Calculated properties

Formula, Symmetry, System, Theory, Remark, Result
Sb4SSeTe4, Cm, -, DFT-LDA, doubtful: the gap is so narrow that the bands may be inverted, hole mass (harmonic mean over directions) 0.148 m_e
CO2, P3121, "(0001) facet, d_slab = 6.1 Å", PBE0@PBE, -, calculated band gap 8.1 eV